Q: What does r²SCAN give for orthorhombic ZrTi2Co3Cu6 (Fmmm, orthorhombic)?
A: The DOS within ~0.4 eV of E_F is 0.404 states/eV per atom, the G_Hill is 59.01 GPa, the Hill Young's modulus E_H is 159.3 GPa, the mixing enthalpy with respect to I4/mmm ZrCoCu2 and I4/mmm TiCoCu2 is 9.040 meV atom⁻¹, the polycrystalline Poisson's ratio ν (Hill average) is 0.350 and the aggregate compressional wave velocity V_P is 5.549 km/s.

Task: estimate the r2SCAN+D3(BJ) result for a neutral oxygen-site vacancy (site 4 of 9) in monoclinic Y4Al2O9 (YAM) (P2_1/c, monoclinic) (60-atom cell, from the pure elements).
Answer: ΔE_f 6.66 eV

Q: What does LDA give for the (0001) face of rhombohedral Sc4RhNi2 (R-3m, rhombohedral) (21.6 Å film)?
A: The electron work function is 2.05 eV.

Task: estimate the r2SCAN+D3(BJ) result for monoclinic Ti2SnPtSe8 (C2/m, monoclinic).
Answer: average volume per atom 22.9 Å3/atom

Task: estimate the MACE-MPA-0 (machine-learned potential) result for monoclinic HfNbCoSi2 (C2/m, monoclinic).
Answer: G_Hill 98.78 GPa, Hill Young's modulus E_H 252.6 GPa, polycrystalline Poisson's ratio ν (Hill average) 0.278, aggregate compressional wave velocity V_P 6.105 km/s, transverse acoustic velocity v_T in polycrystalline form 3.383 km/s and elastic Debye temperature θ_D 456.2 K

Task: estimate the GGA-PBEsol result for a (111)-oriented slab of Ir6Al2B (about 9 Å thick (on the ordered crystal's own axes), with Cd for the outermost Al).
Answer: electron work function 5.24 eV

Q: What does GGA-PBEsol give for bismuth incorporated on the tellurium sublattice in a sheet of WSTe (1 in 12)?
A: The ionisation energy is 4.71 eV.

Q: What does rigid-ion Morse (force field) give for the (10-11) face of rhombohedral CaZrO3 (calcium zirconate) (R-3, rhombohedral) (9.2 Å film)?
A: The γ_surf is 1.86 J m⁻².

Task: estimate the GGA-PBEsol result for a neutral zirconium-site vacancy (site 2 of 2) in monoclinic Zr2TiRuN4 (P2_1/m, monoclinic) (32-atom cell, from the pure elements).
Answer: ΔE_f 3.79 eV

Q: What does SevenNet-l3i5 (machine-learned potential) give for MgNiIn (Pnma)?
A: The ΔE_f is -0.20 eV/atom.

Q: What does BEEF-vdW give for arsenic incorporated on the oxygen sublattice (next to 6 Sr) in cubic ordered Ba0.25Sr0.75O (Pm-3m, cubic) (1 in 16) (remark: doubtful: differences from other cells or methods may come from unequal k-meshes, smearings or other settings)?
A: The highest spin moment of any atom is 0.300 Bohr magnetons.

Task: estimate the HSE06 result for bismuth incorporated on the antimony sublattice (4-fold site) in tetragonal Y2Ni4GeSb3 (P-4m2, tetragonal) (1 in 12).
Answer: energy of substitution 0.97 eV

Task: estimate the LDA result for a neutral tin-site vacancy (site 3 of 4) in trigonal VSn4S5Se5 (P3m1, trigonal) (45-atom cell) (remark: doubtful: the cells may differ in a second way, such as a distortion that only some of them made, so their differences needn't come from the stated change).
Answer: highest spin moment of any atom 1.367 Bohr magnetons

Q: What does GGA-PBEsol give for the (110) face of tetragonal Ru2PtNiAl4 (P4mm, tetragonal) (4.3 Å film)?
A: The electron work function is 4.88 eV.

Q: What does WC give for the (010) surface of Sr3SSe2 (Immm) (6.1 Å film)?
A: The theoretical direct gap E_g,dir is 2.616 eV.

Task: estimate the GGA-PBEsol result for Ni substituting for Ti in TiAu4 (C2/m) (1 in 6).
Answer: DOS within ~0.4 eV of E_F 0.566 states/eV per atom